r2SCAN predicts that a Ca₂PbN₂(001) slab (P4₂/mbc) has a surface energy per unit area of 0.40 J/m2.
r2SCAN predicts that BaLu₂O₄ (Cmcm) has a mean atomic volume of 15.0 Å³/atom.
r2SCAN gives dilute-limit F incorporation in Ti₅Si₂C₃ MAX phase a solution energy of F on the C site of -2.56 eV, an enthalpy of solution of F substituting for C at the solubility limit of 2.00 eV and a change in supercell volume on replacing one carbon atom with fluorine of 0.7 Å³.
Experimentally, SrHfO3 (Pm-3m) has a band gap of 6.1 eV (cubic perovskite). evGW0 predicts that cubic strontium hafnate (Pm3̄m) has a calculated band-gap energy of 6.33 eV.
r2SCAN+rVV10 predicts that Pb₃₁WSe₃₂ (Fmm2) has a B0 of 53 GPa.
r2SCAN gives NbMoN (P4/nmm) a ρ_calc of 9.05 g/cm3, a decomposition energy (negative if stable) of -6 meV/atom, an E_coh per atom of 6.51 eV/atom and a N(EF) of 0.27 per eV per atom.
r2SCAN predicts that a La₂MgSi₂(110) slab (P4/mbm) has an electron work function of 3.09 eV.
r2SCAN predicts that LiSr₂NiN₂ (P4₂/mnm) (remark: the magnetic order is undecided) has a maximum local magnetic moment of 0.70 μB, a saturation magnetic polarisation Js of 0.00 T, a Fermi-level spin polarization magnitude of 0.00 % and an energetic preference for ferromagnetism over the lowest-lying alternative ordering of -1 meV per magnetic atom.